Calculated properties

| crystal | symmetry | system | method | remark | activation energy of diffusion at a fixed vacancy concentration [eV] |
|---|---|---|---|---|---|
| TiTaN2 | I41/amd | vacancy-assisted diffusion of substitutional ruthenium on nitrogen sites, an ordered alloy | optB86b-vdW on r²SCAN geometries | the same calculation in r2SCAN missed its lab check | 1.54 |